Compound; System; Method; Remark; Segregation energy from a substitutional site in bulk WSi2 (negative if bound) (most stable site) [eV]
Cl substituting for W at the (211) twin boundary in C11b WSi2; one solute atom per 0.85 nm²; DFT (PBEsol); "not checked against measurements; the solute relaxes over 1 Å off that site"; -1.93
Cl occupying Si sites at the coincidence-lattice interface of tetragonal WSi2(110) against Ti-terminated TiN(111); one solute atom per 0.71 nm², matched at 4:9 surface cells, rotated by 0.2°, TiN strained by 1.2% and 0.4%; DFT (PBEsol); "not checked against measurements; an idealized interface, with no sites tried inside the TiN"; -1.61